With DFT (LDA), we obtain for a Fe substitutional on Hg in Cu2HgSiSe4 (Pmn21) (substituted fraction x = 1/4) a net spin moment of the cell of 4.074 μB and a largest spin moment on one atom of 3.381 μB. Calculations on the neutral Cu interstitial in Ba2ZrGeO6 (Fm-3m) (40-atom supercell) with PBE0-1/3 (remark: doubtful) yield a net spin moment of the cell of 0.000 μB and a largest spin moment on one atom of 0.000 μB. With r²SCAN+D3(BJ), we obtain for a Se substitutional on N in Ba3NF3 (P21/m) (substituted fraction x = 1/4) a net spin moment of the cell of 1 μB and a largest spin moment on one atom of 0.028 μB. Calculations on a neutral vacant P site (next to 1 Ga and 3 In) in In2Ga4P3Sb3 (P3m1) (48-atom supercell) with DFT-HSE06 (remark: doubtful) yield a net spin moment of the cell of 0.000 μB and a largest spin moment on one atom of 0.028 μB.